Simulation summary

Calculations on BiSbO3 in P21/m with r²SCAN+rVV10 yield a net spin moment of 0.0 Bohr magnetons per atom.
With DFT (PBE), we obtain for Hf2Nb3 in R-3m a net spin moment of 0.0 Bohr magnetons per atom.
Calculations on RuOsIrBe in P4mm with r2SCAN meta-GGA yield a net spin moment of 0.0 Bohr magnetons per atom.
With r2SCAN meta-GGA, we obtain for Nb₄CuGe in I422 a net spin moment of 0.0 Bohr magnetons per atom.
Calculations on ordered As₂Te₁.₅S₁.₅ in P2₁/m with r²SCAN+rVV10 yield a net spin moment of 0.0 Bohr magnetons per atom.
Calculations on LaSbO3 in I4mm with r2SCAN meta-GGA yield a net spin moment of 0.0 Bohr magnetons per atom.
Calculations on Li2BaZnAs2 in P21/c with r²SCAN+rVV10 yield a net spin moment of 0.0 Bohr magnetons per atom.
With r2SCAN meta-GGA, we obtain for MgZn in Pm-3m a net spin moment of 0.0 Bohr magnetons per atom.